Simulation summary

| compound | space group | method | ε(0) |
|---|---|---|---|
| BaI₆MgNa₂ | P2₁, #4 | r2SCAN meta-GGA | 10.3 |
| B₂FeO₆Ru | R3̄, #148 | PBEsol+U | 11.5 |
| Al₅N₆ | Imm2, #44 | r2SCAN meta-GGA | 8.1 |
| CMgN₂ | R3̄m, #166 | r²SCAN+rVV10 | 7.9 |